amorphous InGaZnO₄ quenched at 3 K/ps, O atom (bonded to 1 In, 1 Ga and 2 Zn; 2.89 Å from the defect) at an O vacancy holding one H (charge -1; as H on metal; the missing O was bonded to 1 Ga and 2 Zn; nearest metals Ga at 1.8 Å, Zn at 2.0 Å, Zn at 2.7 Å, Ga at 3.0 Å and Ga at 3.3 Å); r2SCAN meta-GGA (remark: not checked against measurements; a learned potential made the glass; metals trap two of the electrons, and in HSE06 such forms are almost never as stable as charge +1; includes a lasting rearrangement of the glass; without the cell's charged background, about 0.2 eV higher per unit of positive charge; with the core hole its sign may differ); initial-state O 1s core-level shift (CLS) from the mean O binding energy in the defect-free film 0.50 eV; ΔEB(O 1s, initial state) with respect to the same site in the defect-free cell 0.04 eV
amorphous SiO₂ slab terminated with OH at an areal density of 4.1 nm⁻², etch step (*O)2SiF2 + MeOH(g) → (*O)SiF2(OCH3) + *OH (MeOH breaking the Si-O back bond; once the site has reacted with 1 HF), 1.45 nm² slab cell, reaction at the Si with starting bonds of 1.57 and 1.58 Å to F and 1.59 and 1.61 Å to O, of which the 1.61 Å one is cleaved; r²SCAN+rVV10 (remark: one patch of a glass that a learned potential made; one site of one small amorphous model; the surface is metastable, as it has a lower form); outward supercell dipole with surface-bound products minus that of the starting surface 0.08 e Å